With DFT (LDA), we obtain for wurtzite indium(III) nitride (10-10) (12.2 Å film) a surface energy γ of 1.5 J m⁻².
With PET-OMat-S (machine-learned potential), we obtain for wurtzite cadmium telluride (10-10) (16.2 Å film) a surface energy γ of 0.2 J m⁻².
Calculations on CoAgCaAs2 (100) (I-4m2) (6.2 Å film) with DFT-PBEsol yield a surface energy γ of 0.8 J m⁻².
With DFT-PBEsol, we obtain for the (010) surface of HfTiS4 (Pc) (17.9 Å film) (remark: doubtful: it includes the strain energy of another functional's geometry) a surface energy γ of 0.5 J m⁻².